{"formula": "KInS2", "sg": "I-42d", "xc": "HSEsol", "E_f [eV/atom]": -1.04}
{"formula": "OsTcI4Cl2", "sg": "C2/m", "xc": "r²SCAN+rVV10", "E_f [eV/atom]": -0.27}
{"formula": "BiIrSe2S", "sg": "Pnma", "xc": "r²SCAN+rVV10", "E_f [eV/atom]": -0.42}
{"formula": "Li8Ga3", "sg": "R-3m", "xc": "r2SCAN", "E_f [eV/atom]": -0.25}